Calculated properties

titanium iodate (Ti(IO₃)₄) in P-1, triclinic by r2SCAN -> static dielectric constant 28.9
thallium(I) tungstate (Tl₂WO₄) in P-3m1, trigonal, electron transport by r2SCAN + spin-orbit coupling -> highest power factor over relaxation time (300 K) 18 ×10¹⁰ W/(m K² s), highest power factor over relaxation time (600 K) 25 ×10¹⁰ W/(m K² s), highest power factor over relaxation time (900 K) 29 ×10¹⁰ W/(m K² s)
ordered AgGaSe₁.₅S₀.₅ in C2, monoclinic by HSE06 + spin-orbit coupling -> undoped conductivity over relaxation time (900 K) 0.00023 ×10¹⁸ per Ω m s
AlGaMgSe₄ in I-4, tetragonal by r2SCAN+rVV10 -> rms displacement at 298 K (Mg, c) 0.130 Å, rms displacement at 298 K (Mg, perpendicular to c) 0.113 Å, rms displacement at 298 K (Ga, c) 0.104 Å, rms displacement at 298 K (Ga, perpendicular to c) 0.102 Å, rms displacement at 298 K (Al, c) 0.098 Å, rms displacement at 298 K (Al, perpendicular to c) 0.109 Å
SnBeCu₂Te₄ in I-4, tetragonal, hole carriers by HSE06 + spin-orbit coupling -> Seebeck coefficient at 600 K (doping 1e+18 per cm³) 501 μV/K, Seebeck coefficient at 600 K (doping 1e+19 per cm³) 330 μV/K, Seebeck coefficient at 600 K (doping 1e+20 per cm³) 160 μV/K, Seebeck coefficient at 600 K (doping 1e+21 per cm³) 59 μV/K
Sn₂AgAs₃ in Cc, monoclinic by r2SCAN + spin-orbit coupling (remark: The undoped crystal's own electrons and holes change the coefficient by 10 μV/K or more up to 10¹⁹ per cm³ at 300 K, up to 10²⁰ at 600 K and up to 10²⁰ at 900 K, and the second set's often at heavier doping and lower temperature too. Those values, of which some even have their sign reversed, hang on the overlap, and on giving electrons and holes the same relaxation time. r2SCAN can close a real gap. HSE06 gives these bands a gap of 0.04 eV) -> undoped conductivity over relaxation time (third, 300 K) 2.2 ×10¹⁸ per Ω m s, undoped conductivity over relaxation time (third, 600 K) 4.1 ×10¹⁸ per Ω m s, undoped conductivity over relaxation time (third, 900 K) 6.8 ×10¹⁸ per Ω m s
Cu15Si4-type Li₁₅Ge₄ by r2SCAN -> plasma energy 1.7 eV, root mean square Fermi speed 0.21 ×10⁶ m/s, states of both spins at Fermi level 0.40 per eV per atom, electron phonon coupling lambda 0.45, transport electron phonon coupling 0.45, phonon energy below which half of the transport coupling lies 29 meV
InGaSeS in P-3m1, at 600 K by r2SCAN+rVV10 -> lattice thermal conductivity 6.0 W/(m K), isotopically pure lattice thermal conductivity 6.0 W/(m K), lattice thermal conductivity in 100 nm grains 3.9 W/(m K), lattice thermal diffusivity 3.7 mm²/s, isochoric heat capacity 1.59 MJ/(m³ K), heat capacity weighted anharmonic linewidth percent of frequency 1.5